Simulation summary

DFT-HSE06 predicts that Bi on Si's site next to Te on Si's site in diamond cubic Si in Fd-3m (in its lowest form at each charge) (remark: the pair may not be bound) has a defect relaxation volume in charge state +3 at EF = E_VBM of 28.9 Å3, a charge-state +3 relaxation volume, Fermi level pinned to the conduction band edge of 20.3 Å3, a linear strain dependence of the formation energy under in-plane biaxial tension on (001), defect charge +3, Fermi level pinned at the valence band edge of -222 meV/%, a strain derivative of the defect formation energy for uniaxial stress along [110] (tensile strain positive), charge state +3, EF at the VBM, minimum over defect orientations of -111 meV/% and a max ∂E_form/∂ε for [110] uniaxial stress, tension positive, maximum taken over orientations, charge state q = +3, εF = VBM of -97 meV/%.
DFT-PBEsol gives a supported 5-atom Mn cluster on adsorbate-free C54-TiSi2(001) (best structure from the search, no reaction with the substrate) (remark: the same calculation in r2SCAN+rVV10 missed its lab check; rests on an intact structure that is metastable against reacting with the surface; the thin slab distorts; the surface is metastable, as it has a lower form) an energy gain per atom on clustering of isolated adatoms (positive if clustering is favorable) of 0.60 eV, an energy cost of splitting off one atom as an isolated adatom of 0.55 eV, a cluster binding energy per atom with respect to atoms in vacuum (> 0 if bound) of 3.68 eV and a dissociation energy into adsorbed 3-atom and 2-atom clusters of 0.29 eV.
r2SCAN on HSE06 geometries predicts that a nickel-for-yttrium substitution (Ni_Y) in cubic yttrium oxide (charge 0, spin 1/2, on the Y site with 6 O at a mean 2.28 Å, about Ci symmetry, nucleus: Ni with 4 O at 2.00 Å, part of the defect and with the most spin) (remark: transition-metal guests' couplings missed their lab check; the orbital term is left out, and may be large) has a b(⁶¹Ni) (A∥ = a_iso + 2b) of -57.3 MHz.
DFT-r2SCAN gives sigma-5 (210)[001] symmetric tilt grain boundary in fcc Cu with Hf impurity (0.86 nm² per solute atom) (remark: only its sign was checked against measurements) an effect of solute on work of separation, per solute atom, Rice-Wang (positive = cohesion-enhancing, negative = embrittling), ground-state solute site on either fracture surface of 0.57 eV and a change in ideal work of separation per area, solute in its most stable free-surface site on either side of 0.11 J/m^2.
r2SCAN+rVV10 gives free-standing wz-ZnO(0001) (bulk space group P6_3mc, thickness of 7 cation layers) (2×2 lateral cell, 2 adsorbed OH⁻ on the positive polar face and 2 H⁺ on the negative one, 1 Mg on Zn sites per 36 Å² in the first cation layer of the negative face) (remark: not checked against measurements; sensitive to the arrangement of H) a vacuum-level offset of the doped film minus that of the undoped film (positively polarized surface relative to negatively polarized surface) of 0.09 eV.
HSE06 on r2SCAN+rVV10 geometries predicts that polar orthorhombic (Pca21) HfO2 with Eu on 6.25% of the cation sites and compensating vacancies on 1.56% of the O sites (stress-free, one quasi-random Hf30Eu2O63 cell, uniform polarization reversal through the tetragonal structure) (remark: the tetragonal structure is distorted; 4f levels left out) has a calculated VBM–CBM gap (at the transition state) of 5.39 eV.
r2SCAN on HSE06 geometries predicts that La on Hf's site next to Ta on Hf's site in HfZrO4 in Pc (polar orthorhombic phase, Hf and Zr in alternate (001) planes, charge +1, spin 1/2, about C1 symmetry, nucleus: Zr with 7 O at 2.03 to 2.29 Å, 4.03 Å from the atom with the most spin) (remark: a lower, rearranged state exists) has a CQ(⁹¹Zr) of 23.5 MHz and a Voronoi spin population of the atom of 0.007 electrons.
HSE06 on r2SCAN geometries predicts that the nearest metal to an H on metal at interstitial H (charge -1) in amorphous Ga-Zn-O with Ga:Zn = 1:2 (remark: such values missed their lab check; a learned potential made the glass; some sites include a lasting rearrangement of the glass; most sites probably have a lower form) has a gallium-71 quadrupolar coupling magnitude C_Q averaged across 7 sites where the atom is gallium of 22.8 MHz, an absolute ⁷¹Ga C_Q (lowest of 7 sites where that metal is Ga) of 7.2 MHz, an absolute ⁷¹Ga C_Q (highest of 7 sites where that metal is Ga) of 33.3 MHz and a ⁷¹Ga NMR C_Q magnitude spread (1σ, 7 sites where that atom is Ga) of 10.4 MHz.
r2SCAN+rVV10 gives Hf0.5Zr0.5O2 with the monoclinic P21/c structure and dual cation substitution by Y (12.5%) and Mo (6.25%) (stress-free, Hf13Zr13Y4Mo2O64 SQS supercell, one configuration) (remark: not checked against measurements) a B_VRH of 153 GPa and a modulus of rigidity (Hill average) of 88 GPa.
r2SCAN molecular dynamics gives one impact of a neutral 50 eV Ar atom on bare Si0.5Ge0.5(100)-p(2×2) with asymmetric dimers (at normal incidence, lateral offsets 0.80 Å from Ge at the top and 1.81 Å from Ge 1.5 Å down from the top, surface at 0 K, at F_max on the projectile) (remark: one trajectory, not a mean) a F_net on the projectile of 81.2 eV/Å, a d(projectile–nearest Ge) of 1.40 Å, a projectile depth coordinate measured from the host's highest atom (positive into the solid) of -0.94 Å and an E_kin,proj of 22.53 eV.
DFT-HSE06 predicts that C on O's site next to interstitial K in alpha-quartz SiO2 in P3221 (charge +1, spin 1, about C1 symmetry, nucleus: O with 2 Si at 1.61 to 1.62 Å, 2.77 Å from the atom with the most spin) has a Fermi contact hyperfine coupling a_iso of ¹⁷O of -2.08 MHz, an A_dip(¹⁷O) (A∥ = A_iso + 2A_dip) of -2.53 MHz, a ¹⁷O nuclear quadrupole coupling e²Qq/h of -5.20 MHz, a η of 0.24, a Voronoi spin population of the atom of 0.033 electrons and a net s-electron spin within the atom's projector augmented-wave sphere of 0.001 electrons.
DFT-r2SCAN gives a Ga atom (bonded to 4 O; 2.61 Å from the defect) at an O vacancy (charge 0; the missing O was bonded to 1 In and 2 Ga; nearest metals Ga at 1.4 Å, In at 1.7 Å, Ga at 2.6 Å, Ga at 3.5 Å and Ga at 3.5 Å) in amorphous In-Ga-O with In:Ga = 1:5 (remark: such values missed their lab check; a learned potential made the glass; includes a lasting rearrangement of the glass) a C_Q(⁷¹Ga) of -17.0 MHz and a quadrupole asymmetry parameter η of 0.53.
DFT (LDA) predicts that rocksalt-structured GaN with 4.17% of its cation sites taken by Be and 4.17% by Ge (stress-free, Ga44Be2Ge2N48 SQS supercell, one configuration) (remark: not checked against measurements) has an a of 4.181 Å.
r2SCAN on r2SCAN+rVV10 geometries predicts that a surface Ta atom (bonded to 10 Ta, and to C of the adsorbate; level with the adsorbate-free surface's top heavy atom) beside the adsorbed product of the step AlMe2* → AlMe* + Me* (earlier: AlMe3 monomer dissociates at its bond to Me) on clean Ta(110) (at a coverage of 0.81/nm²) (remark: the product may have lower forms) has a ground-state Bader charge of Ta of 0.19 e and a Bader charge on Ta in the core-hole state, including the charge of the hole of -0.52 e.
DFT-PBEsol gives an α-In2Se3-type Al2S2Se monolayer ordered S-Al-S-Al-Se upward (reversed form, fourfold metal above, in the cell of the polar form with fourfold metal below) (remark: not checked against measurements) a total-energy difference E − E(polar) of 56.90 meV per 5-atom cell and an electrostatic potential step ΔV (upper minus lower vacuum) of 2.163 V.
r2SCAN+rVV10 predicts that paired Y_Hf and V_O at the 180° DW on (100) in o-HfO2 (Pca2_1) (tetragonal component reversed, polar layers kept in register, charge +1, sites (0, 0, 0) and (-0.25, -0.25, -0.25) in fractional coordinates of the non-polar parent cell, O site coordination 3, 51 Å² of wall for each defect, switching path with O crossing the cation plane) (remark: not checked against measurements) has a total barrier to moving the same area of domain wall with no defect present of 0.097 eV.
PBEsol ΔSCF on r2SCAN geometries gives a gallium-for-germanium substitution next to an oxygen monovacancy (Ga_Ge–V_O) in tetragonal germanium dioxide (charge -1, atom: O with 2 Ge at 1.86 to 1.87 Å and 1 Ga at 1.91 Å, 1.9 Å from the defect) (remark: such values missed their lab check) an O 1s core-level shift relative to the perfect crystal of -0.55 eV.
r2SCAN on r2SCAN+rVV10 geometries predicts that a free-standing (0001) film of 4 cation layers cut from hexagonal (P-3m1) La2O3 (planes indexed in a 3.9 × 3.9 × 6.1 Å lattice, (2×2) surface mesh, loading of 3 HCl/53 Å² on each face) (remark: not checked against measurements; the film left that phase as it relaxed, and what it became depends on the search; the phase may yet survive in DFT; sensitive to the arrangement of H) has a magnitude of the vacuum potential step across the slab of 0.10 eV.
DFT-r2SCAN gives a niobium-for-silicon substitution (Nb_Si) in 4H-silicon carbide (lowest-energy structure taken separately for each charge) (remark: not checked against measurements) a defect relaxation volume in charge state +1 at EF = E_VBM of 7.3 Å3, a charge-state +1 relaxation volume, Fermi level pinned to the conduction band edge of 7.6 Å3, a linear strain dependence of the formation energy under in-plane biaxial tension on (001), defect charge +1, Fermi level pinned at the valence band edge of -266 meV/% and a ∂E_form/∂ε for [100] uniaxial loading with free lateral relaxation, tensile strain positive, charge +1, Fermi energy at the VBM of -106 meV/%.
optB88-vdW//rev-vdW-DF2 predicts that HI on iodine-covered, Al-terminated θ-CuAl2(001) (I coverage 6.8 nm⁻²) (1.46 nm² of surface per periodic cell) (remark: the same calculation in rev-vdW-DF2 missed its lab check on clean surfaces; an adsorbed state may be short-lived) has a ΔE_ads relative to the clean surface (positive = weaker adsorption) of 0.05 eV.
HSE06-D3(BJ)//r2SCAN+rVV10 with a ωB97M-V cluster correction gives the reaction N-GaEt2* + NH3 + NH3 → N-GaEt(NH2)* + C2H6 + NH3 (co-reactant's ligand exchange; following N-H* + GaEt3 → N-GaEt2* + C2H6; the grafted Ga is bonded to one N and one NH2 of the surface) on β-Si3N4(0001) with NH2 at 6.0 × 10¹⁴ cm⁻² and NH at 6.0 × 10¹⁴ cm⁻² (calculated in a cell of 1.50 square nanometers) (remark: not checked against measurements) an Eco-ads (both molecules, before reaction), negative if bound of -0.77 eV and an energy of the adsorbed products relative to the separated reactants, prior to desorption of -0.74 eV.
r2SCAN ΔSCF on HSE06 geometries predicts that an O atom (bonded to 1 H at 0.97 Å, 1 Si at 1.67 Å and 1 Ga at 2.05 Å; bonded to the added H; 1.0 Å into the amorphous SiO2 from the interface) at an N vacancy with added 2 H (charge +3; 0.3 Å into the amorphous SiO2 from the interface) in a stack of SiO2 layer on the (1-100) surface of GaN (remark: atoms' shifts narrowly missed their lab check; one small model of the interface; atoms move off their sites; the passivant doesn't stay bonded at the defect; a lower structure may be missing) has an O 1s core-level shift relative to the same atom in the defect-free structure of 4.51 eV.
PBEsol on HSE06 geometries predicts that Au on C's site in C in Fd-3m (charge +1, spin 1, about C3v symmetry, nucleus: C with 4 C at 1.54 to 1.57 Å, 2.95 Å from the atom with the most spin, mean of 3 alike) has a carbon-13 contact hyperfine coupling of 5.89 MHz, a dipolar part of the ¹³C hyperfine interaction, (A∥ − A_iso)/2 of -0.53 MHz and a Voronoi spin population of the atom of 0.017 electrons.
HSE06 on r2SCAN geometries predicts that an O atom (bonded to 3 Ga; 3.12 Å from the defect) at interstitial H (charge +1; as a hydroxyl; nearest metals Ga at 2.5 Å, Ga at 2.7 Å, Ga at 2.7 Å, In at 2.7 Å and Ga at 3.3 Å) in amorphous In-Ga-O with In:Ga = 1:2 (remark: such values missed their lab check; a learned potential made the glass) has a C_Q (e²qQ/h) of ¹⁷O of 6.69 MHz.
ωB97M-V//ωB97X-D3(BJ) predicts that the gas-phase reaction CoCp2 + C6H5OH → Co(OC6H5)Cp + CpH (second reactant: a molecular model of a phenolic hydroxyl; surface modeled: an oxidised carbon mask, or a resist) (remark: not checked against measurements; part of the path wasn't followed, so the barrier may be higher) has an enthalpy barrier at 298 K with respect to the free reactants on the doublet potential energy surface of 86.4 kJ mol⁻¹.
DFT-r2SCAN gives HfO2 (hafnium oxide) in Pca21, No. 29 (polar orthorhombic, axes b < c < a, uniaxial tension along [001], other stresses relaxed) a dilatation at 1% applied strain in tension of 0.5 %, a dilatation at 2.5% applied strain in tension of 1.4 %, a dilatation at 5% applied strain in tension of 2.7 %, a dilatation at 7.5% applied strain in tension of 4.0 %, a dilatation at 8.8% applied strain in tension of 4.5 % and a dilatation at 9.1% applied strain in tension of 4.6 %.
HSE06 on r2SCAN geometries predicts that a Zn atom (bonded to 4 O; 3.06 Å from the defect) at an O vacancy holding one H (charge +1; as H on metal; the missing O was bonded to 3 In; nearest metals In at 2.1 Å, In at 2.3 Å, In at 2.4 Å, Zn at 3.1 Å and In at 3.8 Å) in amorphous In-Zn oxide (In:Zn = 5:1) (remark: such values missed their lab check; a learned potential made the glass) has a ⁶⁷Zn quadrupole coupling constant (C_Q) of -21.5 MHz.
LAK on r2SCAN geometries gives a Zn atom (bonded to 4 O; 3.84 Å from the defect) (the lower in coupling of 2 such) at an O vacancy holding one H (charge -1; as H on metal; the missing O was bonded to 1 Ga and 2 Zn; nearest metals Ga at 1.5 Å, Zn at 1.5 Å, Zn at 1.9 Å, Zn at 3.1 Å and Zn at 3.2 Å) in amorphous Ga-Zn oxide (Ga:Zn = 1:5) (remark: such values missed their lab check; a learned potential made the glass; it may ionize in a larger cell; metals trap two of the electrons, and in HSE06 such forms are almost never as stable as charge +1; the sign means little, as η is near 1) a ⁶⁷Zn quadrupole coupling constant (C_Q) of 21.5 MHz.
RPBE on rescaled r2SCAN geometries gives an argon interstitial defect (Ar_i) in WC (tungsten carbide) in P-6m2, No. 187 (alternative low-energy site, Ar kicks out a host C atom and occupies its site, coordinated by 6 W and 3 C, 0.43 Å from the nearest ideal C position, with host C displaced off-lattice) (remark: not checked against measurements; the small cell strains the interstitial, raising its energy) an energy relative to the most stable r2SCAN site (Ar with 6 W and 9 C neighbors, host C displaced off the lattice sites) excluding zero-point energy of -0.09 eV.
r2SCAN on HSE06 geometries predicts that a ruthenium-for-aluminum substitution (Ru_Al) in AlN (aluminum nitride) (charge -1, spin 1, about C3v symmetry, nucleus: N with 3 Al at 1.86 Å and 1 Ru at 2.13 Å, 2.13 Å from the atom with the most spin) (remark: the ground state is unsure) has a ¹⁴N quadrupole coupling constant e²qQ/h of 1.84 MHz and a Voronoi spin population of the atom of 0.009 electrons.
HSE06 ΔSCF on r2SCAN geometries predicts that an aluminum-for-zirconium substitution next to an yttrium-for-zirconium substitution (Al_Zr–Y_Zr) in monoclinic zirconia in P21/c, No. 14 (charge -2, atom: O with 1 Al at 1.87 Å, 1 Zr at 2.08 Å and 1 Y at 2.25 Å, 1.9 Å from the defect) (remark: such values missed their lab check) has an O 1s core-level shift relative to the same site in the perfect crystal of -0.88 eV and an O 1s core-level binding energy shift relative to the average over O sites in the perfect crystal of -1.13 eV.
HISS predicts that interstitial Ga in zinc-blende GaP in F-43m (net spin 0 μB at charge +3 and 1 μB at charge +2) (remark: such values missed their lab check) has a PL FWHM (0 K, electron capture, initial charge +3) of 0.17 eV and a FWHM at 0 K of the luminescence from hole capture by a centre of charge +2 of 0.17 eV.